Simulation summary

Q: What does r2SCAN give for Ge₅SnTe₆ (Cm, #8)?
A: The theoretical widest gap near the Fermi level is 0.560 eV and the theoretical gap between filled and empty levels is 0.560 eV.

Task: estimate the HSE06 result for the (010) surface of BaSr2RhO5 (Immm) (11.9 Å film).
Answer: theoretical band gap 0.00 eV

Task: estimate the PBEsol result for an antimony dopant on a silicon site (site 2 of 2) in C₅MoSi₂Ti₂ (R3m, #160) (1 out of 8).
Answer: density of states within about 0.4 eV of the Fermi level 0.325 states/eV per atom

Q: What does r2SCAN+D3(BJ) give for GaGeTe₃ (P-31m, #162)?
A: The density is 5.835 g/cm³, the mean distance to the nearest neighbour is 2.594 Å, the lattice constant a is 6.953 Å, the lattice constant c is 7.140 Å and the mean distance from Ga to its 6 nearest neighbours is 2.864 Å.

Q: What does PBEsol give for Ga₆Y(101) surface (P4/nbm, #125) (4.6 Å slab)?
A: The work function is 4.43 eV.

Q: What does r2SCAN+D3(BJ)-ATM give for a neutral calcium-site vacancy (12-fold site) in Ca₃Ge₄Pt₂Rh₂ (Immm, #71) (33 atoms per supercell)?
A: The density of states within about 0.4 eV of the Fermi level is 0.382 states/eV per atom.

Task: estimate the PBEsol result for the (10-10) surface of Sc4Ni2ZnGa (R-3m) (5.3 Å film).
Answer: surface energy 1.57 J/m2

Task: estimate the r2SCAN result for a zinc dopant on an aluminum site (site 4 of 4) in Al₈Mo₃ (C2/m, #12) (1 out of 24).
Answer: lattice constant a 9.168 Å, lattice constant b 3.641 Å, lattice constant c 10.00 Å, mean distance from the doped site to its 12 nearest neighbours 2.751 Å and change in volume per atom -0.210 %

Q: What does OFR2 give for L12 TiCo3 (Pm-3m)?
A: The density of states within about 0.4 eV of the Fermi level is 1.010 states/eV per atom, the spin polarisation near the Fermi level is -64.31 % and the largest spin moment on one atom is 1.105 μB.

Task: estimate the HLE17 result for the (0001) surface of MnCo3 (R-3m) (15.8 Å film).
Answer: theoretical band gap 0.00 eV

Q: What does HSE06 give for a neutral platinum-site vacancy (11-fold site) in PPt₅Sn (P4/mmm, #123) (28-atom cell, chemical potentials of the pure elements) (remark: doubtful: it includes the strain energy of another functional's geometry)?
A: The defect formation energy is 0.85 eV.

Q: What does r2SCAN give for a germanium dopant on an antimony site (next to 4 Ga) in GaInPSb (P-4m2, #115) (1 out of 8)?
A: The theoretical gap between filled and empty levels is 0.000 eV.

Q: What does r2SCAN give for an antimony dopant on a sulfur site (site 3 of 3) in Hg₅S₃Se₃Zn (P3m1, #156) (1 out of 9)?
A: The lattice constant a is 4.221 Å, the lattice constant c is 21.05 Å, the mean distance from the doped site to its 4 nearest neighbours is 2.667 Å and the change in volume per atom is 1.671 %.

Q: What does AM05 give for Ag substituting for Hg in RbNaHg2Br6 (R-3) (1 in 8)?
A: The net spin moment of the cell is 1 μB and the largest spin moment on one atom is 0.276 μB.

Task: estimate the HSE12s result for an iridium dopant on a rhodium site (site 3 of 3) in LaRh₃ (C2/m, #12) (1 out of 27).
Answer: density of states within about 0.4 eV of the Fermi level 0.651 states/eV per atom

Q: What does PET-MAD-S 1.6 (machine-learned potential) give for Ti2PdN (P63/mmc)?
A: The elastic constant C44 is 49.06 GPa, the Poisson's ratio (Hill average) is 0.328, the longitudinal speed of sound in a polycrystal is 6.342 km/s, the transverse speed of sound in a polycrystal is 3.210 km/s and the elastic Debye temperature is 460.0 K.

Task: estimate the r2SCAN+rVV10 result for TiCo7Al8 (Cmmm) (middle pair) (remark: doubtful).
Answer: density of states within about 0.4 eV of the Fermi level 0.373 states/eV per atom, spin polarisation near the Fermi level 33.85 %, net spin moment of the cell 5.616 μB and largest spin moment on one atom 0.968 μB

Q: What does PBEsol give for Br₆Cs₂Tc (Fm-3m, #225)?
A: The volume is 32.0 Å³/atom.

Task: estimate the PET-OMat-S (machine-learned potential) result for AlCo₃Cu₄ (P3m1, #156).
Answer: energy of formation 0.07 eV/atom

Task: estimate the r2SCAN result for GaAl3As4 (Cm).
Answer: lattice constant a 26.30 Å, lattice constant b 4.015 Å and lattice constant c 6.953 Å

Task: estimate the r2SCAN+SOC result for Te₂Y(100) surface (P4/nmm, #129) (15.3 Å slab) (remark: doubtful: it includes the strain energy of another functional's geometry).
Answer: surface energy 0.36 J/m2

Task: estimate the HSE06 result for a tin dopant on an aluminum site in AlGaS₄Sr (P4/nbm, #125) (1 out of 4) (remark: doubtful: it includes the strain energy of another functional's geometry).
Answer: substitution energy 3.90 eV

Task: estimate the HSE06 result for the (100) surface of Hg2Zn3S4Se (I-4m2) (3.9 Å film).
Answer: theoretical band gap 2.69 eV

Q: What does HSE06 give for Al₂KNbO₆ (C2/c, #15)?
A: The theoretical band gap is 5.79 eV.